First-principles data

RbNa$_{2}$Bi [No. 225] by r2SCAN+rVV10 -> net spin moment 0.00 Bohr magnetons per atom
Li$_{2}$SiO$_{3}$ [No. 36] by DFT-r2SCAN -> calculated density 2.55 g/cc, E$_{compound}$ − E$_{competing}$ phases -42 meV/atom, cohesive energy per atom 5.46 eV per atom [measured: density 2.48 g/cm³]
corderoite (Hg3S2Cl2) [I213] by DFT-HSE06 -> calculated bandgap 3.14 eV [measured: band gap 2.56 eV (indirect)]
Cs$_{2}$Ag$_{2}$SnS$_{4}$ [No. 49] by DFT-r2SCAN -> net spin moment 0.00 Bohr magnetons per atom
K2NiF4-type Cs$_{2}$CdCl$_{4}$ [No. 139] by DFT-r2SCAN -> hole self-trapping energy 0.87 eV, hole polaron level depth (ε$_{pol}$ − E$_{VBM}$) 2.61 eV, activation energy for hole hopping 0.20 eV
NiThN2 [I4/mcm] by DFT-r2SCAN -> E$_{compound}$ − E$_{competing}$ phases 11 meV/atom, electronic DOS g(E$_{F}$) 0.23 per eV per atom
SrYAl6 [P4/nmm] by DFT-r2SCAN -> net spin moment 0.00 Bohr magnetons per atom
Li$_{3}$SbO$_{3}$ [No. 148] by DFT-HSE06 -> calculated smallest direct gap 4.31 eV
NaMgCl3 [R-3], (0001) surface by r2SCAN+rVV10 -> surface energy 0.29 J/m^2
KHgSnF7 [P-31c] by DFT-r2SCAN -> calculated density 5.38 g/cc, E$_{compound}$ − E$_{competing}$ phases 42 meV/atom, cohesive energy per atom 3.54 eV per atom
CsZr$_{2}$P$_{3}$ [No. 164], (0001) surface plane by r2SCAN+rVV10 -> vacuum work function 1.43 eV
CsFeO$_{2}$ [No. 227] by r2SCAN+U -> volume per atom 19.4 Å3/atom